Simulation summary

underdense amorphous InGaZnO4 of density 5.24 g/cm³, Zn atom (bonded to 5 O; to 4 O without the defect; 3.48 Å from the defect) at an O vacancy (charge +2; the missing O was bonded to 1 Ga and 2 Zn; nearest metals Zn at 2.1 Å, Zn at 3.1 Å, Zn at 3.3 Å, Zn at 3.4 Å and In at 3.4 Å)
functional: r²SCAN
remark: such values missed their lab check; a learned potential made the glass; includes a lasting rearrangement of the glass
quadrupole coupling C_Q of ⁶⁷Zn: -13.5 MHz
field-gradient asymmetry η: 0.43